Simulation summary

| formula | case | theory | remark | result |
|---|---|---|---|---|
| bare Ru(0001) slab | bis(cyclopentadienyl)dimethylhafnium adsorbed on a full inhibitor layer of butanethiol (bound by BuSH → C4H9S* + ½ H2; 5.7 per nm²), less one molecule per cell,, lateral cell area: 1.57 nm² | optB88-vdW//r2SCAN+rVV10 | not checked against measurements | E_ads of the molecule (negative = bound) -0.89 eV |
| methylated amorphous SiO2 as a model for SiOCH, with 2.8 Si–CH3 nm⁻² and 1.4 OH nm⁻² | reaction O-[C3H9Si]* + Si(OH)(OtBu)3 → O-Si(OtBu)3* + [C3H9Si]OH (Si(OH)(OtBu)3 = tris(tert-butoxy)(hydroxy)silane) at a full inhibitor layer of (dimethylamino)trimethylsilane (bound by SiMe3(NMe2) + H* → SiC3H9* + C2H7N; 0.7 per nm²), lateral cell area: 1.45 nm² | optB88-vdW//r2SCAN+rVV10 | not checked against measurements; one patch of a glass that a learned potential made; the slab may have a lower form | E(adsorbed products) − E(separated reactants) -1.19 eV; ΔE_rxn (separated reactants → separated products) -0.45 eV |
| HfO2(-111) (monoclinic, hydroxylated, terminal OH 2.3/nm², bridging OH 2.3/nm²) | reaction O-H* + Ru(EtCp)2 → O-Ru(EtCp)* + EtCpH (Ru(EtCp)2 = bis(ethylcyclopentadienyl)ruthenium) at a full inhibitor layer of (dimethylamino)trimethylsilane (bound by SiMe3(NMe2) + H* → SiC3H9* + C2H7N; 3.1 per nm²), surface cell area 1.31 nm², p = 10 Pa | transition-state theory on ωB97M-V//r2SCAN+rVV10 | not checked against measurements; crowded by its periodic images; from a constrained structure, not a true saddle; the final products' energy is unknown; with estimated vibrations | log10 of the net rate per site in s⁻¹ at 150 °C, for this reaction in the absence of competing ones -69.7; log10 of the net rate per site in s⁻¹ at 250 °C, for this reaction in the absence of competing ones -56.6; log10 of the net rate per site in s⁻¹ at 350 °C, for this reaction in the absence of competing ones -47.7 |
| bare W(110) | tetrakis(dimethylamido)hafnium adsorbed on a full inhibitor layer of 1-hexene (bound by BuCHCH2 → C6H11* + ½ H2; 3.4 per nm²), 1.48 nm² cell, gas at 10 Pa | transition-state theory on optB88-vdW//r2SCAN+rVV10 | not checked against measurements; with estimated vibrations | lg θeq for molecular adsorption at 250 °C, with no reactions considered -5.1 |
| model native oxide of Mo: a-MoO3, 4.1 OH nm⁻² | tricarbonyl(trimethylenemethane)ruthenium adsorbed on a full inhibitor layer of aniline (bound by aniline + OH* → C6H6N* + H2O; 2.7 per nm²), less one molecule per cell,, lateral cell area: 1.46 nm² | optB88-vdW//r2SCAN+rVV10 | not checked against measurements; one patch of a glass that a learned potential made | E_ads of the molecule (negative = bound) -1.22 eV |
| bare TiN(100) | reaction MoO2Cl2 → MoO2Cl* + Cl* at a full inhibitor layer of 1,3-diisopropylimidazol-2-ylidene (bound by IiPr → C9H15N2* + ½ H2; 1.7 per nm²), less one molecule per cell,, 1.78 nm² cell | rev-vdW-DF2//r2SCAN+rVV10 | not checked against measurements; its electronic state is in doubt | ΔETS (vs. separated reactants) -3.52 eV; activation barrier from the adsorbed state 0.87 eV; change in transition-state energy on inhibition, inhibited minus uninhibited, most favourable site on each surface -0.27 eV; E(adsorbed products) − E(separated reactants) -3.79 eV |
| bare Cu(110) slab | reaction Ru(tmm)(CO)3 → Ru(tmm)(CO)2* + CO* (Ru(tmm)(CO)3 = tricarbonyl(trimethylenemethane)ruthenium) at a full inhibitor layer of aniline (bound by aniline → C6H6N* + ½ H2; 3.7 per nm²), less one molecule per cell,, lateral cell area: 1.08 nm² | r2SCAN+rVV10 | not checked against measurements; the inhibitors move aside, over an unknown barrier | E(adsorbed products) − E(separated reactants) -0.56 eV |
| a-Si3N4 (F: 4.3 nm⁻², NH: 4.3 nm⁻²) | reaction F* + Hf(NEtMe)4 → NEtMe* + HfF(NEtMe)3 (Hf(NEtMe)4 = tetrakis(ethylmethylamido)hafnium), surface cell area 1.16 nm², p = 10 Pa | transition-state theory on HSE06-D3(BJ)//r2SCAN+rVV10 | r2SCAN+rVV10 missed its lab check on sticking probabilities; crowded by its periodic images; its edge-sharing tetrahedra may be unusually reactive; one patch of a glass that a learned potential made; the slab has a lower form; with estimated vibrations | log10 of the rate constant from the adsorbed state in s⁻¹ at 250 °C 2.9 |